Computed values

We ran optB88-vdW on RbTlIn2Cl4 (P2/m) (remark: doubtful) and found that its directional harmonic mean hole mass ⟨1/mh*⟩⁻¹ is 0.433 m0. We ran GGA-PBEsol on ordered Mg0.5Cd0.5Se0.25Te0.75 (Amm2) and found that its directional harmonic mean hole mass ⟨1/mh*⟩⁻¹ is 0.286 m0, its Hill-averaged shear modulus GH is 13.24 GPa, its E_VRH is 35.83 GPa, its maximum phonon frequency at Γ (simulation cell) is 274.4 cm-1, its E_mix (ref. Cd4SeTe3 and Mg4SeTe3, both Amm2) is 2.843 meV atom⁻¹ and its VRH Poisson's ratio is 0.353.